r²SCAN+rVV10 predicts that a substrate-free HfO₂ film with a thickness of 6 cation layers, cut parallel to the (010) plane of the polar Pca21 crystal (polar axis c, 2×1 cell, bare, doped with 2 Al for Hf and 1 O vacancy per 53 Å² cell, dopants in the second cation layer at the face with the higher vacuum level before doping) (remark: not checked against measurements) has a mean change on doping in the bond vectors of cation layer 1 (counted from the face with the higher vacuum level before doping) of 0.35 Å, a mean change on doping in the bond vectors of cation layer 2 (counted from the face with the higher vacuum level before doping) of 0.45 Å, a mean change on doping in the bond vectors of cation layer 3 (counted from the face with the higher vacuum level before doping) of 0.12 Å, a mean change on doping in the bond vectors of cation layer 4 (counted from the face with the higher vacuum level before doping) of 0.03 Å, a mean change on doping in the bond vectors of cation layer 5 (counted from the face with the higher vacuum level before doping) of 0.01 Å and a mean change on doping in the bond vectors of cation layer 6 (counted from the face with the higher vacuum level before doping) of 0.00 Å. r²SCAN+rVV10 gives a substrate-free Hf₀.₅Zr₀.₅O₂ film with a thickness of 6 cation layers, cut parallel to the (001) plane of the polar Pca21 crystal (polar axis c, Hf and Zr in alternate planes, 1×2 cell, with 2 × (OH⁻ added on the positive face and H⁺ added on the negative face), doped with 1 Y for Hf and 1 interstitial H per 53 Å² cell, dopants in the outermost cation layer at the polarization's positive face) (remark: not checked against measurements; includes a lasting rearrangement of the host) a mean change on doping in the bond vectors of cation layer 1 (counted from the polarization's positive face) of 0.22 Å, a mean change on doping in the bond vectors of cation layer 2 (counted from the polarization's positive face) of 0.10 Å, a mean change on doping in the bond vectors of cation layer 3 (counted from the polarization's positive face) of 0.04 Å, a mean change on doping in the bond vectors of cation layer 4 (counted from the polarization's positive face) of 0.01 Å, a mean change on doping in the bond vectors of cation layer 5 (counted from the polarization's positive face) of 0.01 Å and a mean change on doping in the bond vectors of cation layer 6 (counted from the polarization's positive face) of 0.00 Å.